{"compound": "ferroelectric orthorhombic hafnium(IV) oxide", "system": "N(O) defect, 3-coordinate O site, mean O–Hf bond length 2.10 Å, spin-only moments 0 μB (charge +1) and 1 μB (charge 0)", "method": "DFT (r2SCAN)", "remark": "a lower electronic state was found; the carrier changes its orbital on the way; one vibration describes it poorly; such barriers missed their lab check, and real ones can be far lower", "Eb,p (classical, CC diagram, q = 0 before capture) [eV]": 0.29}
{"compound": "aqueous cleavage of the Zn-O bond of Zn(OH)(H2O)2-OZn(OH)(H2O)2 (a cluster model of an oxide of In, Ga, Zn or Sn, such as IGZO or ITO) by two HF", "system": "etchant conc. 1 M, its parts pre-associated, 3 added explicit waters, alternate to the lowest path located, metal takes up the entering group first", "method": "ωB97M-V/C-PCM//B3LYP-D4", "remark": "this method missed its lab check; the metal has fewer neighbors than in many solids, so may react far more easily than its film; the metal may hold too few waters; ωB97M-V's barriers on metals are below measured ones; forms with a further bridge, which can be much lower, were left out", "ΔG‡ at 25 °C (maximum rise in G from the reactants or any prior minimum) [kJ mol⁻¹]": 53.6}
{"compound": "amorphous Ga-Zn mixed oxide with a molar Ga-to-Zn ratio of 2:1", "system": "O atom (bonded to 2 Ga and 1 Zn; to 3 Ga without the defect; 2.49 Å from the defect) at interstitial H (charge -1; as a hydroxyl; nearest metals Zn at 2.3 Å, Ga at 2.4 Å, Zn at 2.9 Å, Ga at 2.9 Å and Ga at 3.1 Å)", "method": "HSE06 on r²SCAN geometries", "remark": "such values missed their lab check; a learned potential made the glass; metals trap two of the electrons; includes a lasting rearrangement of the glass; the sign means little, as η is near 1", "C_Q(¹⁷O) [MHz]": -4.44}
{"compound": "bare AlN(10-10) surface", "system": "ordered monolayer of the carboxylic acid C12H22O2 (R-COOH → RCOO* + H*, R = undec-10-enyl, H* on a surface anion), 2.59 molecules/nm², 2 per cell", "method": "BEEF-vdW on rev-vdW-DF2 geometries", "remark": "this kind of calculation missed its lab check; such changes were mostly too negative", "work function change upon coating (vacuum level shift, no band bending) [eV]": -1.11}
{"compound": "gaseous LiBr", "system": "name: lithium bromide", "method": "binary-encounter-Bethe (BEB) theory on G0W0 levels//ωB97X-D3(BJ)", "remark": "this method missed its lab check", "maximum total ionisation cross section by electron impact [Å²]": 7.71}
{"compound": "As2Se3 glass", "system": "one H2 molecule, guest at the saddle point, in the migration bottleneck of one glass model, centred 2.39 Å from the nearest atom before gas insertion, tightest contact H to Se 2.46 Å", "method": "r²SCAN+rVV10", "remark": "a learned potential made the glass; a lower path may be missing; the top is approximate, as no saddle converged", "highest harmonic normal-mode frequency of the gas species with the glass network fixed [cm⁻¹]": 4260, "2nd highest harmonic vibrational wavenumber of the guest in the rigid glass [cm⁻¹]": 550, "3rd highest harmonic eigenfrequency of the guest with the glass immobilised [cm⁻¹]": 480, "4th highest harmonic frequency from the guest-only partial Hessian [cm⁻¹]": 310, "5th highest harmonic frequency from the guest-only partial Hessian [cm⁻¹]": 240}
{"compound": "the gas-phase ligand exchange IrCl3 + Al(C2H5)3 → Ir(C2H5)Cl2 + Al(C2H5)2Cl", "method": "collision theory for hard spheres 5 Å across", "remark": "not checked against measurements; no saddle was found, and the real rate may be far lower", "base-10 logarithm of an upper limit to the limiting high-pressure rate constant k∞ in cm³ molecule⁻¹ s⁻¹ at 100 °C": -9.6, "base-10 logarithm of an upper limit to the limiting high-pressure rate constant k∞ in cm³ molecule⁻¹ s⁻¹ at 200 °C": -9.6, "base-10 logarithm of an upper limit to the limiting high-pressure rate constant k∞ in cm³ molecule⁻¹ s⁻¹ at 300 °C": -9.5, "base-10 logarithm of an upper limit to the limiting high-pressure rate constant k∞ in cm³ molecule⁻¹ s⁻¹ at 400 °C": -9.5}
{"compound": "amorphous GeSe", "system": "reaction Ge-Se + CH3OH → Ge-OCH3 + H-Se of one molecule with one Ge-Se bond, lowest found in a search over such bonds", "method": "r²SCAN on r²SCAN+rVV10 geometries", "remark": "the same calculation in r2SCAN+rVV10 missed its lab check on reaction energies; a learned potential made the glass", "E(product) − E(empty glass) − E(free molecule) [eV]": 0.81}
{"compound": "gaseous Ge(OEt)", "system": "name: ethoxogermanium", "method": "binary-encounter-Bethe (BEB) theory on G0W0 levels//ωB97X-D3(BJ)", "remark": "not checked against measurements", "total electron impact ionisation cross-section at 8 eV [Å²]": 0.281, "total electron impact ionisation cross-section at 10 eV [Å²]": 0.763, "total electron impact ionisation cross-section at 12 eV [Å²]": 1.35, "total electron impact ionisation cross-section at 15 eV [Å²]": 2.62, "total electron impact ionisation cross-section at 20 eV [Å²]": 5.12, "total electron impact ionisation cross-section at 30 eV [Å²]": 8.57}
{"compound": "metallic silver (Ag)", "space_group": "Fm-3m", "system": "substitutional Hf solute on the Ag site at a coherent (111) twin boundary, bulk site taken as the zero of energy", "method": "PBEsol on rescaled r²SCAN geometries (VASP)", "remark": "not checked against measurements", "site energy at 0.0 Å from the fault center (hexagonal stacking) [eV]": 0.031, "E_site at d = 2.4 Å from the fault center (cubic layer) [eV]": -0.003}
{"compound": "Ag_i in amorphous GeSe2", "system": "electron chemical potential at midgap", "method": "r²SCAN+rVV10 on r²SCAN geometries", "remark": "not checked against measurements; a learned potential made the glass; no lower charge was tried; the guest binds to a flaw of the glass in some cells", "preferred charge state [e]": -1}
{"compound": "hexagonal lanthanum sesquioxide", "system": "Ge(La) defect, N↑ − N↓ equivalent to 1 μB at q = -2 and 0 μB at q = -3", "method": "DD-r²SCAN", "remark": "one charge is never the lowest (negative U); it has rearranged away from the named sites; such values missed their lab check", "vertical luminescence energy for conduction-band electron capture, initial defect charge -2 [eV]": 0.35, "vertical excitation energy from the defect level to the CBM, initial charge state -3 [eV]": 2.24}
{"compound": "substitutional Ti at the Mo site in a freestanding 2H-MoS2 monolayer under a tensile biaxial strain of 4%", "method": "hybrid DFT (HSE06)", "remark": "may be a broken-symmetry spin state; such sites, shapes and spins missed their lab check", "μ_spin, net, at charge 0 [μ_B]": 0.0}
{"compound": "amorphous In-Ga-Zn-O (In:Ga:Zn = 3:1:1)", "system": "O atom (of a hydroxyl; neighbours Zn at 2.02 Å (which has 4 O), In at 2.19 Å (6 O), In at 2.35 Å (6 O); H at 0.990 Å; 0.99 Å from the defect) at interstitial H (charge +1; as a hydroxyl; nearest metals Zn at 2.3 Å, In at 2.6 Å, In at 2.6 Å, In at 2.6 Å and In at 3.0 Å)", "method": "r²SCAN ΔSCF", "remark": "a learned potential made the glass; the structure isn't a minimum in HSE06; includes a lasting rearrangement of the glass; without the cell's charged background, about 0.2 eV higher per unit of positive charge", "O 1s binding energy relative to the average for oxygen in the defect-free film [eV]": 1.86}
{"compound": "Ti dissolved interstitially in a-SiCN:H with 21% H", "system": "total cell charge 0, mean over cells of the lowest-energy site", "method": "DD-PBE0 on r²SCAN geometries", "remark": "not checked against measurements; the glass is a bond-switching model; the guest binds to a flaw of the glass in some cells", "solution energy relative to a free Ti atom [eV]": -6.56}
{"compound": "Ce-doped cubic SrTiO3 (Pm-3m) with 12.5% of the Ti sites substituted (2.1×10²¹ cm⁻³)", "system": "regularly spaced neutral dopants, constrained to the pristine r2SCAN cell, no SO coupling", "method": "DFT (r2SCAN)", "remark": "not checked against measurements; forms that distort the whole host were lower", "ΔE on doping of the lowest split VBM level [eV]": -0.191, "weight of the lowest split VBM level in the spectral function [%]": 8, "valence band edge shift due to doping (second split component from the bottom) [eV]": -0.087, "second-lowest-sublevel spectral weight of the split valence band edge Ev [%]": 90}
{"compound": "Mg_3 on O-terminated TiN(111), O filling every site of the next N layer", "system": "most stable configuration found, no reaction with the surface", "method": "r²SCAN+rVV10", "remark": "this method missed its lab check; an idealized termination", "energy gain per atom on clustering of isolated adatoms (positive if clustering is favourable) [eV]": -0.23, "single-atom removal energy, referenced to an isolated adatom on the surface [eV]": -0.27, "excess energy per atom relative to the bulk metal [eV]": -0.72, "per-atom atomisation energy of the adsorbed cluster into gas-phase atoms, leaving the clean slab [eV]": 2.54}
{"compound": "amorphous In-Ga mixed oxide with a molar In-to-Ga ratio of 1:2", "system": "O atom (bonded to 3 Ga at 1.85 to 1.96 Å) (the lower in coupling of 2 such), quenched, defect-free, sample ID 4", "method": "DFT (r2SCAN)", "remark": "such values missed their lab check; a learned potential made the glass", "C_Q(¹⁷O) [MHz]": 5.34, "electric field gradient asymmetry parameter": 0.15}
{"compound": "wurtzite AlN co-doped with Zn (16.7% of cation sites) and Si (16.7% of cation sites)", "system": "(0001) thin film, in-plane biaxial strain +1%, one Al32Zn8Si8N48 quasirandom supercell, homogeneous ferroelectric switching along the path through the planar h-BN-like configuration", "method": "HSE06 on r²SCAN+rVV10 geometries", "remark": "not checked against measurements", "ferroelectric switching barrier [meV per formula unit]": 446.5}
{"compound": "hexagonal boron nitride", "system": "Mg(B)-Mg(B) complex, at the measured lattice, charge -1, spin 1/2, about C1 symmetry, nucleus: N with 2 B at 1.40 to 1.41 Å and 1 Mg at 1.97 Å, 2.66 Å from the atom with the most spin", "method": "hybrid DFT (HSE06)", "remark": "this charge is never the stable one", "isotropic hyperfine parameter A_iso of ¹⁴N [MHz]": 17.0, "¹⁴N anisotropic hyperfine constant b (A∥ = a + 2b) [MHz]": 4.02, "¹⁴N NQCC [MHz]": -2.36, "asymmetry parameter η": 0.43, "Voronoi spin population of the atom [electrons]": 0.071, "integrated s spin density inside the atomic PAW sphere [electrons]": 0.007}
{"compound": "amorphous InGaZnO4 surface model (OH coverage = 6.9 nm⁻²)", "system": "band of the Ga-O stretch of O bonded to two Ga and In (one mode per cell) at the reacting site before the step O-GaMe2* + H2O → O-GaMe(OH)* + CH4 (earlier: GaMe3 binds at O-H and loses Me as CH4), 1.2 nm² surface cell", "method": "DFT-PBEsol", "remark": "such values missed their lab check in r2SCAN+rVV10; one small patch, and a learned potential made the glass; noisy force constants", "harmonic vibrational frequency [cm⁻¹]": 539}
{"compound": "pristine MgO(100)", "system": "one impact of a neutral 25 eV Ar atom, incident along the normal, aimed at a point 0.1 Å from the highest Mg atom, on a line that passes 0.10 Å from Mg at the top and 0.09 Å from O 2.1 Å below the top, slab at 0 K", "method": "r²SCAN molecular dynamics", "remark": "the total energy wasn't well conserved; one trajectory, not a mean", "final kinetic energy Ek of the atoms left behind after a 217 fs simulation [eV]": 7.29, "ΔPE at the last time step (217 fs) [eV]": 7.58, "energy dissipated by the damping representing the surrounding solid by the end of the 217 fs run [eV]": 7.01}
{"compound": "wolfram (W)", "space_group": "Im-3m", "system": "substitutional Hf on the W site at the 1/2⟨111⟩ edge dislocation, b = 1/2⟨111⟩, line direction ⟨112⟩, slip plane (110), defect spacing of 7.7 Å along the line", "method": "DFT-PBEsol", "distance between Hf and its closest neighboring atom in the bulk [Å]": 2.77, "Löwdin atomic charge on Hf (bulk) [e]": -0.13}
{"compound": "amorphous Ga-Zn mixed oxide with a molar Ga-to-Zn ratio of 5:1", "system": "Zn atom (bonded to 3 O; 3.90 Å from the defect) at an O vacancy (charge 0; the missing O was bonded to 3 Ga; nearest metals Ga at 1.4 Å, Ga at 1.6 Å, Ga at 2.6 Å, Ga at 3.3 Å and Ga at 3.3 Å)", "method": "LAK on r²SCAN geometries", "remark": "such values missed their lab check; a learned potential made the glass; includes a lasting rearrangement of the glass", "⁶⁷Zn quadrupole coupling C_Q (eQV_zz/h) [MHz]": 42.9}
{"compound": "amorphous In-Ga-Zn-O (In:Ga:Zn = 1:2:1)", "system": "O atom (bonded to 2 In, 1 Ga and 1 Zn; 2.64 Å from the defect) at an O vacancy (charge +2; the missing O was bonded to 2 In and 1 Ga; nearest metals Ga at 2.4 Å, In at 2.4 Å, In at 2.4 Å, Zn at 3.0 Å and In at 3.6 Å)", "method": "DFT (r2SCAN)", "remark": "such values missed their lab check; a learned potential made the glass", "C_Q(¹⁷O) [MHz]": -4.12, "electric field gradient asymmetry parameter": 0.44}
{"compound": "O vacancy holding one H in amorphous In-Sb oxide (In:Sb = 5:1)", "method": "HSE06 (relaxed in HSE06)", "remark": "a learned potential made the glass; not checked against measurements; the RPA puts such levels lower in energy; some of its traps are shallow in r2SCAN, and may ionise in a larger cell", "site-to-site standard deviation of the +1/-1 thermodynamic transition level [eV]": 0.11, "site-to-site standard deviation of the +1/-1 thermodynamic transition level, allowing any energy-lowering hop in each charge state [eV]": 0.17}
{"compound": "elementary step CCHCHCHCC* + * → CCCHCHCC* + H* on Rh(100)", "method": "harmonic transition-state theory on rev-vdW-DF2", "remark": "this method missed its lab check on barriers", "log10 of the rate constant of the forward reaction in s⁻¹ at 200 °C": 8.7, "log10 of the rate constant of the forward reaction in s⁻¹ at 300 °C": 9.4, "log10 of the rate constant of the forward reaction in s⁻¹ at 400 °C": 9.9, "log10 of the reverse rate constant in s⁻¹ at 300 °C, per site at unit coverages": 7.0}
{"compound": "ordered Hf0.5Zr0.5O2", "space_group": "Pc", "system": "Al(Zr)-Sc(Hf) complex, polar orthorhombic phase, Hf and Zr in alternate (001) planes, charge -1, spin 1/2, about C1 symmetry, nucleus: O with 2 Zr at 2.01 to 2.26 Å and 1 Hf at 2.13 Å, 2.63 Å from the atom with the most spin", "method": "hybrid DFT (HSE06)", "remark": "this charge is never the stable one", "isotropic hyperfine interaction with the oxygen-17 nucleus [MHz]": -12.0, "anisotropic ¹⁷O hyperfine coupling constant b (A∥ = a + 2b) [MHz]": -10.3, "¹⁷O quadrupolar coupling constant CQ [MHz]": 1.71, "asymmetry parameter η": 0.51, "Voronoi spin population of the atom [electrons]": 0.057, "integrated s spin density inside the atomic PAW sphere [electrons]": 0.002}
{"compound": "amorphous In-Ga-Zn-O (In:Ga:Zn = 3:2:1)", "system": "H atom (neighbours Ga at 1.75 Å (which has 4 O), In at 2.16 Å (5 O), In at 2.36 Å (5 O); nearest O at 2.44 and 2.57 Å) at an O vacancy holding one H (charge +1; as H on metal; the missing O was bonded to 2 In and 1 Ga; nearest metals Ga at 1.8 Å, In at 2.2 Å, In at 2.3 Å, In at 3.6 Å and Ga at 3.7 Å)", "method": "HSE06 on r²SCAN geometries", "remark": "such values missed their lab check, which had only other elements; a learned potential made the glass", "C_Q (e²qQ/h) of ²H [MHz]": -0.036, "electric field gradient asymmetry parameter": 0.87}
{"compound": "the second intermediate in the aqueous cleavage of the Ga-As bond of Ga(OH)2(H2O)-AsH2 (a cluster model of GaAs) by HCl", "system": "3 further explicit waters, etchant at 1 mol/L, its parts already together, a path on which the metal first binds the new group; at this point: with the bond whole and a new group other than water on the metal", "method": "B3LYP-D4/C-PCM", "Ga-As bond distance (bond to the leaving group) [Å]": 2.789, "internuclear separation R(Ga–Cl) of the new bond [Å]": 2.242, "angle of the new bond relative to the bond to the leaving group [degrees]": 92}
{"compound": "clean p(2×2)-reconstructed Ge(100) surface with asymmetric dimers", "system": "gain peak (mostly the antisymmetric deformation of CH3 bonded to N; the higher in wavenumber of 2 such) in the infrared difference spectrum (after less before, reacting groups only, field normal to the surface, 20 cm-1 line width) of the step Hf(NMe2)4 → Hf(NMe2)3* + NMe2*, 1.3 nm² surface cell", "method": "r²SCAN+rVV10", "remark": "the product may have lower forms", "harmonic vibrational frequency [cm⁻¹]": 1499}
{"compound": "bare NiAl(110)", "system": "ordered monolayer of the alkyne C20H38 (R-C≡CH → RCC* + ½ H2, R = octadecyl)", "method": "r²SCAN+rVV10 on rev-vdW-DF2 geometries", "remark": "not checked against measurements; a small difference, which magnifies errors", "ΔE per added molecule (3.46 → 4.33 molecules/nm², ΔE < 0 favorable) [eV]": -3.5}